Computed values

When substitutional tin on the thallium site (SnTl) (site 5 of 5) in Li6CdTl5 (P3m1) (1/15 substitution) is calculated with revTPSS (remark: doubtful: it includes the strain energy of another functional's geometry), the substitution energy E_sub is -0.39 eV. We ran DFT-PBEsol on In substituting for Sn in ilmenite-type MgSnO3 (R-3) (1 in 8) and found that its substitution energy E_sub is 2.61 eV.